CaGaHSi [P3m1]; GW (G0W0 from PBE); calculated band gap: 0.6 eV